Simulation summary

Compound & Symmetry & Method & Calculated band gap Eg [eV] \\
\hline
KCu2VSe4 & Ama2 & HSE06 & 1.75 \\
Li14In5 & #166 & PBE & 0.00 \\
RbReN3Cl5 & Immm & r2SCAN+rVV10 & 0.96 \\
ScTiSe2 & #164 & r2SCAN & 0.00 \\
BaAlGeH & #156 & r2SCANh & 1.40 \\
TlPbCl3 & #63 & an optimally tuned hybrid with spin-orbit coupling & 4.00 \\
LiNiCr3S6 & #146 & r2SCAN & 0.75 \\
BaZn2Sb2 & #62 & HSE06 & 0.27 \\